## CuCl2, sheet, +1.5% uniaxial strain in its plane, at right angles to a shortest lattice vector
SevenNet-0 (machine-learned potential) results
energy relative to the unstrained structure: 0.175 meV/atom
uniaxial stress as force per unit width (positive for tension): 0.095 N/m

## rhombohedral Sc<sub>3</sub>GaO<sub>6</sub> in No. 146
PBE results
enthalpy of formation: -3.07 eV/atom

## trigonal ordered In<sub>0.75</sub>Ga<sub>0.25</sub>N in No. 156, (0001) in-plane biaxial strain of +0.5%
PBEsol results
energy relative to the unstrained structure: 0.520 meV/atom
average in-plane stress (tensile positive): 1.302 GPa

## PbSnO2 in P4mm, +3.6% biaxial strain in the (001) plane, other dimensions held
r2SCAN+rVV10 results
energy relative to the unstrained structure: 24.78 meV/atom
average in-plane stress (tensile positive): 5.738 GPa

## rhombohedral LaTaP<sub>2</sub>Cl<sub>2</sub> in No. 166
PBE results
volume: 23.3 Å3/atom

## hexagonal Zr<sub>6</sub>NiTe<sub>2</sub> in No. 189, (0001) in-plane biaxial strain of +1.2%
RPBE results
volume: 22.1 Å3/atom

## monoclinic ordered Ge<sub>0.25</sub>Si<sub>0.75</sub>O<sub>2</sub> in No. 10
GW (G₀W₀@PBE) results
calculated direct band gap: 6.104 eV

## hexagonal WVSe<sub>4</sub> in No. 187
optB86b-vdW results
net magnetization: 0.14 μ_B/atom

## tetragonal Zn<sub>3</sub>S<sub>2</sub>Te in No. 119, (001) in-plane biaxial strain of -1.5%
SevenNet-0 (machine-learned potential) results
minimum optical phonon frequency ω<sub>min</sub> at the Γ point (imaginary modes negative): 57.20 cm-1

## CsNbWO6 in Imma, +3% biaxial strain in the (100) plane
r2SCAN results
volume: 16.4 Å3/atom

## hexagonal Mn<sub>5</sub>InO<sub>7</sub> in No. 194
r2SCAN results
net magnetization: 0.00 μ_B/atom

## trigonal BaMg<sub>2</sub>Bi<sub>2</sub> in No. 164
PBEsol results
incompressibility: 35 GPa

## PtS<sub>2</sub>, 2D slab, ε<sub>biax</sub> = +2.4% in plane
HSE06@PBE results
calculated direct band gap: 2.367 eV

## sinoite (Si<sub>2</sub>N<sub>2</sub>O), -2% [100] uniaxial strain
PBE0@PBE results
calculated direct band gap: 7.518 eV

## trigonal ordered CdSe<sub>0.5</sub>Te<sub>0.5</sub> in No. 156, (0001) in-plane biaxial strain of +1.5%
PET-OMat-S (machine-learned potential) results
remark: without LO-TO splitting
highest optical phonon frequency at Γ: 161 cm-1

## Sb<sub>2</sub>SeTe<sub>2</sub>, 2D slab
PBE results
valence band maximum below the vacuum level: 5.02 eV